Ti vacancy in a stack of monoclinic HfO2(010) between TiN(001) electrodes with 3.7 more O per nm², 4.2 angstrom beneath interface no. 1 within the electrode, bonding partners 6 N, 9.4×10¹³ per square centimetre | r2SCAN meta-GGA (remark: one site in one model; not checked against measurements) | formation energy at the electrode's Fermi level (against hcp Ti) 2.98 eV